Computed values

With DD-r2SCANH with spin-orbit coupling, we obtain for Sr2CdP2 in Cmc21 a calculated energy gap of 1.87 eV.
Calculations on Y2AlGe2 in P4/mbm with DFT (r2SCAN) yield a total magnetic moment per atom of 0.00 μB/atom.
With DFT (r2SCAN), we obtain for SrMg2Mo3O12 in R-3c a bulk modulus of 74 GPa.
With DFT (r2SCAN), we obtain for Ba3CaMg5Bi6 in Cm a density ρ of 5.71 g/cm³, an energy above the convex hull of competing phases of 21 meV atom⁻¹ and a cohesive energy of 2.88 eV per atom.
Calculations on NH4In4I5 in P-4 with r2SCAN+rVV10 yield a density ρ of 4.99 g/cm³ and a cohesive energy of 2.76 eV per atom.
Calculations on K4NbO4 in P-421c (wavelength: 633, thickness: 10) with r2SCAN, from the optical spectrum yield a Drude plasma frequency of 1.98 eV.
With DFT (r2SCAN), we obtain for BeAl2GeN4 in I-4 a static dielectric constant of 8.7.
Calculations on a Ca6LaPt3(0001) slab in P63mc with DFT (r2SCAN) yield a surface formation energy of 0.66 J m⁻².